Calculated properties

Task: estimate the r²SCAN result for a neutral Sc-site vacancy ($\mathrm{V_{Sc}}$) in ScLa$_3$O$_6$ (space group Cmc2$_1$) (scandium chemical potential at its upper limit).
Answer: formation energy before relaxation 13.31 eV and variation of the total magnetic moment 1 μ_B

Q: What does r²SCAN give for a neutral F-site vacancy ($\mathrm{V_{F}}$) in WCuO$_3$F$_2$ (space group P2$_1$/m) (fluorine chemical potential at its upper limit)?
A: The formation energy before relaxation is 4.26 eV and the variation of the total magnetic moment is 0.9 μ_B.

Task: estimate the r²SCAN result for a neutral La vacancy in LaPrMgPb (space group F-43m) (La-rich).
Answer: formation energy before relaxation 1.56 eV

Task: estimate the r²SCAN result for a neutral Ti vacancy in cubic TiS2 (space group Fd-3m) (Ti-rich).
Answer: formation energy before relaxation 8.78 eV and variation of the total magnetic moment 0.0 μ_B

Task: estimate the r²SCAN result for a neutral Cd vacancy in MgCdO2 (space group R-3m) (Cd-rich).
Answer: formation energy before relaxation 5.59 eV and variation of the total magnetic moment 2 μ_B

Task: estimate the r²SCAN+rVV10 result for a neutral Ba-site vacancy ($\mathrm{V_{Ba}}$) in PtBaSb (space group P$\bar{6}$m2) (barium chemical potential at its upper limit).
Answer: formation energy before relaxation 4.98 eV and variation of the total magnetic moment 0.0 μ_B

Q: What does r²SCAN+rVV10 give for a neutral Te vacancy in HfTe5 (space group Cmcm) (site 8f at 0 0.43 0.65, Te-rich)?
A: The formation energy before relaxation is 1.53 eV.

Task: estimate the r²SCAN result for a neutral V vacancy in V2RhC (space group P63/mmc) (V-rich).
Answer: formation energy before relaxation 4.01 eV and variation of the total magnetic moment 0.0 μ_B

Task: estimate the r²SCAN+rVV10 result for a neutral Zn-site vacancy ($\mathrm{V_{Zn}}$) in ordered ZnTe$_{0.25}$Se$_{0.75}$ (space group P$\bar{4}$3m) (zinc chemical potential at its upper limit).
Answer: formation energy before relaxation 3.44 eV

Task: estimate the r²SCAN result for a neutral Mg-site vacancy ($\mathrm{V_{Mg}}$) in ordered Mg$_{0.25}$Zn$_{0.75}$O (space group Pmn2$_1$) (magnesium chemical potential at its upper limit).
Answer: formation energy before relaxation 9.26 eV and variation of the total magnetic moment 2 μ_B

Q: What does r²SCAN give for a neutral La-site vacancy ($\mathrm{V_{La}}$) in Fe$_2$LaAsN (space group Cmcm) (lanthanum chemical potential at its upper limit)?
A: The formation energy before relaxation is 4.52 eV and the variation of the total magnetic moment is 0.0 μ_B.

Task: estimate the r²SCAN+rVV10 result for a neutral O-site vacancy ($\mathrm{V_{O}}$) in GdOBr (space group P4/nmm) (oxygen chemical potential at its upper limit).
Answer: formation energy before relaxation 6.86 eV and variation of the total magnetic moment 0.0 μ_B

Q: What does r²SCAN+rVV10 give for a neutral Cl-site vacancy ($\mathrm{V_{Cl}}$) in Nb$_6$LuCl$_{18}$ (space group R$\bar{3}$) (18f site at (0.03, 0.25, 0.94), Cl-rich conditions)?
A: The formation energy before relaxation is 3.76 eV.

Q: What does r²SCAN give for a neutral B-site vacancy ($\mathrm{V_{B}}$) in Nb$_5$B$_6$ (space group Cmmm) (Wyckoff 4j, x = 0, y = 0.46, z = 0.5, boron-rich growth)?
A: The formation energy before relaxation is 1.60 eV and the variation of the total magnetic moment is 0.0 μ_B.

Task: estimate the r²SCAN+rVV10 result for a neutral Ca-site vacancy ($\mathrm{V_{Ca}}$) in MgCaSrAs$_2$ (space group Cmc2$_1$) (calcium chemical potential at its upper limit).
Answer: formation energy before relaxation 4.72 eV and variation of the total magnetic moment 0.0 μ_B

Q: What does r²SCAN give for a neutral O vacancy in Ba2SrIrO6 (space group C2/m) (site 4i at 0.28 0 0.22, O-rich)?
A: The formation energy before relaxation is 3.87 eV.

Q: What does r²SCAN give for a neutral Ag-site vacancy ($\mathrm{V_{Ag}}$) in ZnAg$_2$SiO$_4$ (space group Pc) (under Ag-rich growth conditions, 2a site at x = 0.22, y = 0.3, z = 0.74)?
A: The formation energy before relaxation is 1.38 eV and the variation of the total magnetic moment is 0.9 μ_B.

Q: What does r²SCAN give for a neutral O-site vacancy ($\mathrm{V_{O}}$) in Li$_2$O$_2$ (space group C2/m) (oxygen chemical potential at its upper limit)?
A: The formation energy before relaxation is 1.68 eV and the variation of the total magnetic moment is 0.0 μ_B.

Task: estimate the r²SCAN+rVV10 result for a neutral C-site vacancy ($\mathrm{V_{C}}$) in C$_4$H$_{20}$MnN$_4$Te$_2$ (space group C2/c) (8f site at (0.18, 0.21, 0.15), C-rich conditions).
Answer: formation energy before relaxation 8.20 eV and variation of the total magnetic moment 0.0 μ_B

Task: estimate the r²SCAN result for a neutral Be-site vacancy ($\mathrm{V_{Be}}$) in chalcopyrite BeSiAs$_2$ (beryllium chemical potential at its upper limit).
Answer: formation energy before relaxation 2.98 eV and variation of the total magnetic moment 0.0 μ_B

Q: What does r²SCAN give for a neutral Al-site vacancy ($\mathrm{V_{Al}}$) in hexagonal tungsten bronze-type AlF$_3$ (lattice site 8d, (x, y, z) = (0.25, 0.25, 0), μ_Al at the Al-rich limit)?
A: The formation energy before relaxation is 19.65 eV and the variation of the total magnetic moment is 3 μ_B.

Task: estimate the r²SCAN+rVV10 result for a neutral Al-site vacancy ($\mathrm{V_{Al}}$) in antiperovskite AlLa$_3$N (aluminum chemical potential at its upper limit).
Answer: formation energy before relaxation 3.11 eV

Q: What does r²SCAN give for a neutral Mn-site vacancy ($\mathrm{V_{Mn}}$) in AlB2-type MnB$_2$ (manganese chemical potential at its upper limit)?
A: The formation energy before relaxation is 1.70 eV and the variation of the total magnetic moment is 4.6 μ_B.

Q: What does r²SCAN give for a neutral Ta vacancy in TaMnGe (space group P-62m) (Ta-rich)?
A: The formation energy before relaxation is 2.26 eV and the variation of the total magnetic moment is -0.1 μ_B.